## hexagonal Mg2RhGe (P63/mmc)
r2SCAN results
reflectance at 450 nm: 49 %
reflectance at 550 nm: 57 %
reflectance at 633 nm: 56 %
reflectance at 650 nm: 55 %

## ZnF3 (Pm-3m)
r2SCAN results
reflectance at 450 nm: 80 %
reflectance at 550 nm: 84 %
reflectance at 633 nm: 71 %
reflectance at 650 nm: 70 %

## tetragonal Pt12ZnIn3 (P4/mmm)
r2SCAN results
reflectance at 450 nm: 60 %
reflectance at 550 nm: 70 %
reflectance at 633 nm: 64 %
reflectance at 650 nm: 62 %

## tetragonal Pd5GeAs (P4/mmm)
r2SCAN results
reflectance at 450 nm: 55 %
reflectance at 550 nm: 63 %
reflectance at 633 nm: 67 %
reflectance at 650 nm: 65 %